DFT results

| Formula | Symmetry | System | Theory | Remark | Result |
|---|---|---|---|---|---|
| HfTi3S3Se5 | P3m1 | - | r²SCAN+D3(BJ) | - | cell volume per atom 22 Å^3/atom |
| Al3Cu4Ti | I4/mmm, #139 | - | r²SCAN-L | doubtful: it includes the strain energy of another functional's geometry | formation enthalpy -0.2 eV per atom |
| In5N4As | I-4m2 | - | HSE12s | - | cell volume per atom 17 Å^3/atom |
| KBiO2 | C2/c | +3% biaxial strain in the (010) plane | B1WC | - | calculated band gap E_g 2.8 eV |
| Cd2MgS2Se | I-4m2, #119 | - | TASK | - | calculated band gap E_g 2.9 eV |
| C3HfTiW | Imm2, #44 | - | PET-OMAD-S (machine-learned potential) | without LO-TO splitting | highest-frequency Γ mode without LO–TO splitting 683 1/cm |
| Ga4N3P | P-43m, #215 | lattice parameters set to Al4N3P values | HSE | - | calculated band gap E_g 0.8 eV |
| Al4Ti3W | C2/m, #12 | - | HSE | - | formation enthalpy -0.4 eV per atom |